| Crystal | Symmetry | Case | Method | Work function [eV] |
|---|---|---|---|---|
| (100)-oriented Ge2LaNiRu surface | I-4m2 | film thickness 6.1 Å | HISS | 3.76 |